{"compound": "a-InGaZnO4 (low density, 5.53 g/cc)", "system": "In atom (bonded to 5 O; 3.87 Å from the defect) at an O vacancy (charge 0; the missing O was bonded to 2 In and 1 Ga; nearest metals In at 1.5 Å, In at 2.0 Å, Ga at 2.9 Å, Ga at 3.2 Å and In at 3.2 Å)", "method": "r2SCAN", "remark": "such values missed their lab check, which had only other elements; a learned potential made the glass", "¹¹⁵In nuclear quadrupole coupling constant (C_Q) [MHz]": -229, "η (EFG)": 0.60}